Computed values

r²SCAN with semicore states predicts that a Ga atom (bonded to 4 O at 1.85 to 1.97 Å) (the higher in coupling of 2 such) in amorphous GaZnO_x (Ga/Zn = 5/1) (quenched structure 2, no defects) (remark: such values missed their lab check; a learned potential made the glass) has a quadrupole coupling C_Q of ⁷¹Ga of 24.6 MHz.
LAK on r²SCAN geometries gives a Ga atom (bonded to 4 O; 3.94 Å from the defect) at an O vacancy holding one H (charge +1; as H on metal; the missing O was bonded to 2 In and 1 Zn; nearest metals In at 2.1 Å, In at 2.1 Å, Zn at 2.3 Å, Ga at 2.9 Å and Zn at 3.1 Å) in am-InGaZnO4 (remark: such values missed their lab check; a learned potential made the glass; the structure isn't a minimum in HSE06) a quadrupole coupling C_Q of ⁷¹Ga of 13.0 MHz.
r²SCAN ΔSCF on r²SCAN+rVV10 geometries predicts that a surface O atom (bonded to 2 Si, and to Al of the adsorbate; 1.5 Å below the adsorbate-free surface's top heavy atom) beside intact adsorbed AlMe3 on amorphous SiO2 bearing 4.1 silicon-bound CH3 groups per square nanometer (coverage = 0.69/nm2) (remark: its lab check passed, but had no case like this; one small patch, and a learned potential made the glass; at best metastable, as a reacted form is lower) has a core-level O 1s binding energy (from the vacuum level of the adsorbate-free surface, calibrated to one measured line) of 537.84 eV, a core-level O 1s binding-energy shift (relative to the substrate's own line) of 0.51 eV, an initial-state part of the O 1s shift (relative to the substrate's own line) of 0.58 eV and a final-state (screening) part of the O 1s shift (relative to the substrate's own line) of -0.07 eV.
r²SCAN + defect scattering theory predicts that ruthenium incorporated on the aluminum sublattice (RuAl) in CuAl2 (space group I4/mcm) (remark: not checked against measurements) has a residual resistivity in the dilute limit (averaged over directions) of 17.3 μΩ cm per at.%, a residual resistivity in the dilute limit (along a) of 18.5 μΩ cm per at.% and a residual resistivity in the dilute limit (along c) of 15.0 μΩ cm per at.%.
r2SCAN meta-GGA predicts that interstitial H near the interface of Si4O5N2 on Si(001) (0.9 Å into the Si from interface 1, bonded to 1 N at charge +1, bonded to 1 Si at charge -1, Fermi level at the VBM of Si, against H2 molecules) (remark: one site in one model; its depth differs with its charge; not checked against measurements) has a formation energy (charge +1) of 0.06 eV.
scalar-relativistic r²SCAN gives an isolated neutral Rb–Cd atom pair (lowest electronic state found, interaction energy divided by the bare nuclear Coulomb repulsion) (remark: not checked against measurements) a screening function (3.5 Å apart) of -9.45e-06.
optB88-vdW//rev-vdW-DF2 predicts that decomposition of adsorbed RhCl(CO) to adsorbed RhCl and adsorbed CO on the Rh(111) surface (remark: this method puts whole depositions too far uphill) has a reaction energy (each species adsorbed separately) of 0.50 eV.
HSE06 hybrid DFT predicts that As on B's site next to interstitial H in cubic BAs (space group F-43m) (in its lowest form at each charge) (remark: not checked against measurements) has a change in formation energy at a hydrostatic volume change of -1.5% (charge 0) of 273 meV, a change in formation energy at a hydrostatic volume change of +1.5% (charge 0) of -268 meV, a change in formation energy at -2% biaxial strain in the (001) plane in the most favourable orientation (charge 0) of 527 meV, a change in formation energy at +2% biaxial strain in the (001) plane in the most favourable orientation (charge 0) of -572 meV, a change in formation energy at -1% strain under uniaxial stress along [110] in the most favourable orientation (charge 0) of 113 meV and a change in formation energy at +1% strain under uniaxial stress along [110] in the most favourable orientation (charge 0) of -157 meV.